Crystal & Symmetry & expt. & Method & Result \\
\hline
monoclinic LaS2 & - & - & HSE06 hybrid DFT & calculated least direct gap 1.77 eV \\
LaCuTeSe & P3m1 & - & HSE06 hybrid DFT & calculated least direct gap 2.44 eV \\
MgGaI3 & R-3 & - & HSE06 hybrid DFT & calculated least direct gap 3.33 eV \\
CsWO2(AsO4) & Fddd & - & PBE0 & calculated least direct gap 5.61 eV; density 5.32 g/cm³ \\
UTi2TeO10 & C2/c & - & HSE06 hybrid DFT & calculated least direct gap 3.91 eV \\
Rb2AgInF6 & Fm-3m & - & HSE06 hybrid DFT & calculated least direct gap 3.90 eV; density 4.60 g/cm³; energy above competing phases -15 meV/atom \\
B1 CaO & - & smallest direct gap = 6.88 eV (NaCl type, single crystal, 2 K, direct gap at X point), density = 3.4 g/cm³ (lime, cubic) & HSE06 hybrid DFT & calculated least direct gap 5.73 eV; density 3.37 g/cm³; energy above competing phases -919 meV/atom \\
Rb2SrSb2O7 & I4/mmm & - & HSE06 hybrid DFT & calculated least direct gap 2.57 eV \\
WOTeCl6 & C2 & - & HSE06 hybrid DFT & calculated least direct gap 0.86 eV \\
Ba8Bi2P3I & C2 & - & r²SCANh & calculated least direct gap 1.79 eV; density 5.30 g/cm³ \\
AgInSnS4 & Imma & - & r2SCAN meta-GGA & calculated least direct gap 1.01 eV \\
Ca5Si2N6 & C2/m & - & HSE06 hybrid DFT & calculated least direct gap 3.79 eV \\
filled skutterudite ThFe4P12 & - & - & r2SCAN meta-GGA & calculated least direct gap 0.78 eV \\
YZnSbTe & P3m1 & - & r²SCAN+rVV10 & calculated least direct gap 1.33 eV \\
LiAg3Te4 & Pnma & - & HSE06 hybrid DFT & calculated least direct gap 0.99 eV \\
BrF3 & P2_12_12_1 & - & r²SCAN+D4 & calculated least direct gap 3.53 eV \\